DFT results

PrCo2B2 (I4/mmm) | DFT-r2SCAN (remark: 4f moments left out) | magnetic moment: 0.00 μB/atom; vs experiment: saturation moment per atom = 0.334 μB
O3Pb2Rb2 (I2_13, cubic) | HSEsol | formation energy per atom: -1.24 eV/atom
half-Heusler RhSnTa | evGW0 | calculated bandgap energy: 1.37 eV
HfSe2S (P21/m) | DFT-HSE06 | calculated bandgap energy: 1.07 eV
monoclinic yttrium oxyhydroxide | DFT-r2SCAN | G: 60 GPa | elastic modulus (E): 154 GPa
Co4TaTi5 (P4/mmm, tetragonal), (110) surface plane | DFT-r2SCAN | surface energy γ: 2.28 J/m2
wolframite-type scandium tantalate | r²SCANh | magnetic moment: 0.00 μB/atom
Bi2CoFeO6 (Cm, monoclinic), (11-1) surface plane | DFT-r2SCAN (remark: may be polar) | surface energy γ: 0.88 J/m2